{"compound": "WMgN2", "space_group": "P2_1/m", "system": "(10-1) slab", "method": "r2SCAN meta-GGA", "E_vac − EF [eV]": 3.48}
{"compound": "PdFe3Zr2", "space_group": "R-3m", "system": "(02-21) slab", "method": "r2SCAN meta-GGA", "E_vac − EF [eV]": 3.89}
{"compound": "Cu2AgSe2", "space_group": "P-42_1m", "system": "(101) slab", "method": "r2SCAN meta-GGA", "E_vac − EF [eV]": 5.42}
{"compound": "Nd5NSe4", "space_group": "C2/m", "system": "(131) surface", "method": "r2SCAN meta-GGA", "E_vac − EF [eV]": 2.46}
{"compound": "half-Heusler TaFeSb", "space_group": "F-43m", "system": "(110) surface, no spin", "method": "r2SCAN meta-GGA", "E_vac − EF [eV]": 4.18}
{"compound": "Pt3W", "space_group": "I4/mmm", "system": "(213) slab", "method": "r2SCAN meta-GGA", "E_vac − EF [eV]": 5.22}
{"compound": "AlGd", "space_group": "Pbcm", "system": "(140) slab", "method": "r2SCAN meta-GGA", "E_vac − EF [eV]": 3.44}
{"compound": "FeRuGe3", "space_group": "P-4c2", "system": "(112) surface", "method": "r2SCAN meta-GGA", "E_vac − EF [eV]": 4.61}
{"compound": "Ti6Ru3ZnAl2", "space_group": "I4/mmm", "system": "(116) surface", "method": "r2SCAN meta-GGA", "E_vac − EF [eV]": 4.31}
{"compound": "Ga2Ni", "space_group": "Im-3m", "system": "(110) slab, NM calculation", "method": "r2SCAN meta-GGA", "E_vac − EF [eV]": 4.57}
{"compound": "FeTcTi2", "space_group": "P4/mmm", "system": "(102) slab", "method": "r2SCAN meta-GGA", "E_vac − EF [eV]": 4.51}
{"compound": "Ga2ZnTi", "space_group": "P4/mmm", "system": "(212) slab", "method": "r2SCAN meta-GGA", "E_vac − EF [eV]": 4.27}
{"compound": "Pd3Ti", "space_group": "P6_3/mmc", "system": "(10-13) slab", "method": "r2SCAN meta-GGA", "E_vac − EF [eV]": 4.56}
{"compound": "Rh2SiSb", "space_group": "P21/m", "system": "(102) surface", "method": "DFT (PBEsol)", "E_vac − EF [eV]": 4.65}
{"compound": "Ti3Si", "space_group": "Pm-3m", "system": "(111) slab", "method": "r2SCAN meta-GGA", "E_vac − EF [eV]": 4.25}
{"compound": "GaVTiGeC", "space_group": "Pnma", "system": "(100) slab", "method": "r2SCAN meta-GGA", "E_vac − EF [eV]": 4.67}
{"compound": "WMo", "space_group": "Cmmm", "system": "(113) surface", "method": "r2SCAN meta-GGA", "E_vac − EF [eV]": 4.20}
{"compound": "In3Pt2", "space_group": "P-3m1", "system": "(01-12) slab", "method": "r2SCAN meta-GGA", "E_vac − EF [eV]": 4.25}
{"compound": "Pd6Sr2Si", "space_group": "R-3m", "system": "(11-23) slab", "method": "r2SCAN meta-GGA", "E_vac − EF [eV]": 3.46}
{"compound": "Al13Li12O26", "space_group": "P-1", "system": "(2-10) slab", "method": "r2SCAN meta-GGA", "E_vac − EF [eV]": 6.65}
{"compound": "Zn4Co7Si", "space_group": "Immm", "system": "(001) slab", "method": "r2SCAN meta-GGA", "E_vac − EF [eV]": 4.59}
{"compound": "In3Cu3Pd4Ni2", "space_group": "I4/mmm", "system": "(101) slab, NM calculation", "method": "r2SCAN meta-GGA", "E_vac − EF [eV]": 4.47}
{"compound": "Ni3Ce", "space_group": "Pmma", "system": "(012) slab, NM calculation", "method": "r2SCAN+rVV10", "E_vac − EF [eV]": 3.77}
{"compound": "PbRuHf2", "space_group": "P4/nmm", "system": "(001) slab", "method": "r2SCAN meta-GGA", "E_vac − EF [eV]": 4.60}
{"compound": "HfPt3Ag2Se6", "space_group": "P-3m1", "system": "(0001) slab", "method": "r2SCAN+rVV10", "E_vac − EF [eV]": 4.82}
{"compound": "Hg2Pd9Ca", "space_group": "I4/mmm", "system": "(114) slab", "method": "r2SCAN meta-GGA", "E_vac − EF [eV]": 4.42}
{"compound": "Al2PtNi", "space_group": "Fm-3m", "system": "(111) slab, NM calculation", "method": "r2SCAN+rVV10", "E_vac − EF [eV]": 4.48}
{"compound": "La3CSb", "space_group": "Pnma", "system": "(102) slab", "method": "r2SCAN meta-GGA", "E_vac − EF [eV]": 3.03}
{"compound": "Zr3In", "space_group": "Pm-3n", "system": "(100) surface", "method": "r2SCAN meta-GGA", "E_vac − EF [eV]": 3.45}
{"compound": "NiMn3Ge3", "space_group": "Pnma", "system": "(110) slab", "method": "r2SCAN meta-GGA", "E_vac − EF [eV]": 4.38}
{"compound": "ZrHf2ThN4", "space_group": "R-3m", "system": "(01-15) slab", "method": "r2SCAN meta-GGA", "E_vac − EF [eV]": 2.84}
{"compound": "Li8Al", "space_group": "I4/mmm", "system": "(310) surface", "method": "r2SCAN meta-GGA", "E_vac − EF [eV]": 2.90}